pristine RuO2(110) surface, reaction ZnEt2 → ZnEt* + Et* (dissociative adsorption), lateral cell area of 1.18 nm² | r2SCAN+rVV10 (remark: r2SCAN+rVV10's magnetism here may be an artefact) | TS bond length of the Zn–C bond that is cleaved: 2.16 Å | lower bound on the TS imaginary frequency: 34 1/cm